Calculated properties

Formula, Symmetry, Method, Remark, Result, experimental value
simple cubic phosphorus, -, optB88-vdW, doubtful, shear modulus (Hill average) 39.53 GPa; Young's modulus (Hill average) 105.5 GPa; Poisson's ratio (Hill average) 0.334, "P (white, I-43m): shear modulus = 1.77 GPa, Young's modulus = 4.61 GPa, Poisson's ratio = 0.335"
RbSrSb, P63/mmc, MACE-MPA-0 (machine-learned potential), -, shear modulus (Hill average) 16.19 GPa; Young's modulus (Hill average) 40.24 GPa; elastic constant C11 47.46 GPa; elastic constant C12 18.65 GPa; elastic constant C13 16.37 GPa; elastic constant C33 38.61 GPa, -
ScPtAu7, "Imm2, No. 44", SevenNet-0 (machine-learned potential), -, shear modulus (Hill average) 12.25 GPa; Young's modulus (Hill average) 35.66 GPa; Poisson's ratio (Hill average) 0.455; longitudinal speed of sound in a polycrystal 2.986 km/s; transverse speed of sound in a polycrystal 0.857 km/s; elastic Debye temperature 111.2 K, -
Ti6In2O, Fm-3m, r2SCAN meta-GGA, -, shear modulus (Hill average) 59.05 GPa; Young's modulus (Hill average) 154.7 GPa; elastic constant C11 171.6 GPa; elastic constant C12 117.5 GPa; elastic constant C44 98.93 GPa, -